We ran HSE06 on r2SCAN geometries on an O atom (bonded to 3 In at 2.05 to 2.18 Å) in a-In–Ga–Zn–O with cation ratio In:Ga:Zn = 3:1:1 (quenched, defect-free, sample ID 8) (remark: such values missed their lab check; a learned potential made the glass) and found that its oxygen-17 quadrupolar coupling C_Q is 5.49 MHz.

When Cu migration by the vacancy mechanism in IrSi (Pnma) (on Si's site, paired with a vacancy of Si, axes b < a < c) is calculated with optB86b-vdW on r2SCAN geometries (remark: the same calculation in r2SCAN missed its lab check), the diffusion activation energy at constant vacancy concentration is 0.46 eV.